DFT results

[HSE06+rVV10 on r2SCAN+rVV10 geometries] one Mg atom on free-standing monolayer GaS with one S vacancy in the upper face (remark: the same calculation in r2SCAN+rVV10 missed its lab check; a lower state that displaces an atom of the sheet isn't counted): binding energy (at its deepest site, against the free atom, positive if bound) = 0.92 eV, energy relative to an adatom on the pristine sheet (at its deepest site) = -0.74 eV
[CCSD(T)//ωB97X-D3(BJ)] gas-phase dissociative electron attachment e⁻ + SiMe2(iBu) → SiMe2⁻ + iBu (remark: not checked against measurements): thermochemical threshold energy at 0 K = 2.11 eV
[LAK on r2SCAN geometries] non-crystalline In–Ga–Zn oxide with [In]:[Ga]:[Zn] = 5:1:3, O atom (bonded to 3 In and 1 Ga; to 2 In and 1 Ga without the defect; 2.98 Å from the defect) at an O vacancy (charge 0; the missing O was bonded to 3 In and 1 Ga; nearest metals In at 2.0 Å, In at 2.1 Å, In at 2.3 Å, Ga at 2.6 Å and In at 3.5 Å) (remark: such values missed their lab check; a learned potential made the glass; it may ionize in a larger cell): quadrupole coupling C_Q of ¹⁷O = -2.85 MHz
[HISS] 4H-SiC, manganese incorporated on the silicon sublattice, at the h site of Si, total magnetic moment 2 μ_B for q = +1 and 3 μ_B for q = 0 (remark: such barriers missed their lab check, and real ones can be far lower): classical capture barrier from the configuration-coordinate curves (hole capture at charge 0) = 0.57 eV, Marcus capture barrier (hole capture at charge 0) = 0.42 eV
[r2SCAN] rhombohedral Hf₂Be₁₇ (No. 166), cell and coordinates from the r²SCAN meta-GGA: product ρλ of resistivity and mean free path (constant mean free path, along a) = 18.1 ×10⁻¹⁶ Ω m², product ρλ of resistivity and mean free path (constant mean free path, along c) = 18.3 ×10⁻¹⁶ Ω m², product ρλ of resistivity and mean free path (constant mean free path, from the conductivity's mean over directions) = 18.1 ×10⁻¹⁶ Ω m²
[HSE06] 2H-MoS₂, aluminum interstitial (remark: a further charge may be stable; a charge may not be stable; a lower state may be missing; this method missed its lab check): highest stable charge = 3 e
[ωB97M-V/SMD//B3LYP-D4] fifth transition state in the aqueous cleavage of the Si-N bond of Si(NH2)2F-NHSiH3 (a cluster model of silicon nitride) by water, 3 further explicit waters, in pure water, associative path; at this point: Si-N breaks (remark: the vibrations don't confirm a saddle): Si-N Wiberg bond order (bond to the leaving group) = 0.16, intrinsic atomic orbital charge on the central Si = 1.83 e, intrinsic atomic orbital charge on the leaving N = -0.98 e
[HSE06 ΔSCF on r2SCAN+rVV10 geometries] SiO₂(101) (α-cristobalite, single SiOH: 4.9 nm⁻²), Si atom (in C2H9N2Si; bonded to N and 2 C, and to O of the surface) of the adsorbed product of the step O-SiMe2(NMe2)* + N2H4 → O-SiMe2(NHNH2)* + HNMe2 (earlier: SiMe2(NMe2)2 binds at O-H and loses NMe2 as HNMe2), 0.61 nm⁻² coverage (remark: not checked against measurements; the product may have lower forms): core-level Si 2p3/2 binding-energy shift (relative to Si bonded to 2 N and 2 C in gaseous SiMe2(NMe2)2) = 1.01 eV
[r2SCAN] amorphous In-Ga oxide (In:Ga = 1:1), In atom (bonded to 6 O at 2.08 to 2.35 Å), defect-free, quenched sample 4 (remark: such values missed their lab check, which had only other elements; a learned potential made the glass; the sign means little, as η is near 1): quadrupole coupling C_Q of ¹¹⁵In = -162 MHz, field-gradient asymmetry η = 0.96
[ωB97M-V//ωB97X-D3(BJ)] gaseous GeF3(NH2), name: aminotrifluorogermane (remark: not checked against measurements): vertical ionization energy = 11.74 eV, adiabatic ionization energy = 10.78 eV, adiabatic electron affinity = 0.78 eV, anion vertical detachment energy = 3.15 eV
[r2SCAN+rVV10] amorphous Si₃N₄, surface groups: 4.3 NH₂/nm² + 4.3 NH/nm², MoO2Cl2 adsorbed on a full inhibitor layer of CF3C2H4SH (bound by CF3C2H4SH + NH2* → C3H4SF3* + NH3; 3.4 per nm²), less one molecule per cell,, 1.16 nm² periodic slab model (remark: not checked against measurements; one patch of a glass that a learned potential made; the reference layer relaxed to a lower form; the slab has a lower form): molecular adsorption energy (negative if bound) = -0.84 eV
[rev-vdW-DF2 on r2SCAN+rVV10 geometries] one Mo atom on free-standing pristine graphene (remark: the same calculation in r2SCAN+rVV10 missed its lab check): binding energy (at its deepest site, against the free atom, positive if bound) = 0.35 eV, energy relative to the free atom (at the transition state for passing through) = 6.00 eV
[ωB97M-V//ωB97X-D3(BJ)] gaseous PH2PH (remark: not checked against measurements): adiabatic ionization energy = 7.90 eV
[B3LYP-D4/C-PCM] third transition state in the aqueous cleavage of the Si-N bond of Si(OH)3-N(CH3)2 (a cluster model of SiCN) by water (helped by H3PO4), 3 further explicit waters, etchant at 1 mol/L, associative path; at this point: Si-N breaks and H transfer: Si-N distance (bond to the leaving group) = 2.750 Å, magnitude of the imaginary frequency = 46 cm-1
[r2SCAN] c-Si, substitutional fluorine impurity, net charge +1, off-centre F in the optimised geometry (remark: rough, as an atom is too loosely held to be harmonic): on-site force constant of F (softest direction) = 1.3 eV/Å², on-site force constant of F (intermediate direction) = 1.3 eV/Å², on-site force constant of F (stiffest direction) = 21.3 eV/Å²
[rev-vdW-DF2 on r2SCAN+rVV10 geometries] Ni single atom on freestanding graphene with a V6 hole (one C6 ring removed) edged by 6 substitutional N atoms (remark: the same calculation in r2SCAN+rVV10 missed its lab check): binding energy (at its deepest site, against the free atom, positive if bound) = 4.44 eV, energy relative to an adatom on the pristine sheet (at its deepest site) = -2.93 eV